Calculated properties

dimerized Si(100) (2×1) fully covered by OH/H pairs, one per dimer, with the OH groups in line along one side of the row, surface Si atom (bonded to 3 Si, and to Si of the adsorbate; 1.5 Å below the adsorbate-free surface's top heavy atom) beside reacted SiCl2 (turned into Cl2HOSi (with OH from the slab, on Si)), coverage 0.85 per nm²
functional: HSE06 ΔSCF on r2SCAN+rVV10 geometries
remark: its lab check passed, but had no case like this; the surface is metastable, as it has a lower form; other products may be lower
EB(Si 2p3/2) (adsorbate-free surface E_vac = 0, calibrated to one experimental line): 103.87 eV
EB(Si 2p3/2) − EB(substrate Si 2p3/2): 0.18 eV